Calculated properties

formula & symmetry & system & theory & remark & result \\
\hline
rhombohedral In$_{2}$Au$_{2}$Al$_{3}$Sb$_{7}$ & R3m, rhombohedral & - & r²SCAN & - & DOS near E$_{F}$ (about ±0.4 eV) 0.261 states/eV per atom \\
orthorhombic NbMoWReSe$_{8}$ & Pmm2, orthorhombic & (010) in-plane biaxial strain of +0.75% & r²SCAN & - & DOS near E$_{F}$ (about ±0.4 eV) 0.391 states/eV per atom \\
TiCr2NbO8 & C222 & - & AM05 & - & DOS near E$_{F}$ (about ±0.4 eV) 0.312 states/eV per atom; spin polarisation near the Fermi level 98.65 %; maximum local spin moment 2.347 μB \\
Y3Au4As4 & Immm & - & GGA-PBEsol & - & DOS near E$_{F}$ (about ±0.4 eV) 0.419 states/eV per atom \\
monoclinic NbWS$_{2}$Se$_{2}$ & Pm, monoclinic & - & TASK & - & DOS near E$_{F}$ (about ±0.4 eV) 0.319 states/eV per atom \\
rhombohedral Sr$_{3}$Rh$_{7}$Cu$_{2}$ & R-3m, rhombohedral & under 5 GPa & BEEF-vdW & - & DOS near E$_{F}$ (about ±0.4 eV) 1.109 states/eV per atom \\
rhombohedral Sc$_{3}$MoHf$_{3}$N$_{8}$ & R-3m, rhombohedral & - & GGA-PBEsol & - & DOS near E$_{F}$ (about ±0.4 eV) 0.331 states/eV per atom \\
triclinic SrCaPd$_{2}$CuGe$_{3}$ & P1, triclinic & +2% uniaxial strain parallel to [001] & HSE & - & DOS near E$_{F}$ (about ±0.4 eV) 0.418 states/eV per atom; strain energy 1.777 meV/atom; longitudinal stress in uniaxial tension (+) or compression (−) 1.131 GPa \\
monoclinic TaTiNbMo$_{3}$ & Cm, monoclinic & - & GGA-PBEsol & - & DOS near E$_{F}$ (about ±0.4 eV) 0.957 states/eV per atom; energy per atom referenced to the P2/m atomic arrangement -0.071 meV/atom \\
monoclinic Zr$_{2}$Pt$_{2}$Te$_{3}$Se$_{5}$ & Pm, monoclinic & - & LDA & - & DOS near E$_{F}$ (about ±0.4 eV) 0.226 states/eV per atom \\
cubic Ag$_{4}$ZnCdO$_{8}$ & F-43m, cubic & same cell size and shape as Cu$_{4}$ZnCdO$_{8}$ & r²SCAN & doubtful: the cells may be in different spin or electronic states, so their differences needn't come from the stated change & DOS near E$_{F}$ (about ±0.4 eV) 0.881 states/eV per atom \\
trigonal HfTi$_{3}$Sn$_{2}$ & P-3m1, trigonal & - & r²SCAN & doubtful: the average over energy may be far from the value at the Fermi level itself, and can even change the other way & DOS near E$_{F}$ (about ±0.4 eV) 0.757 states/eV per atom \\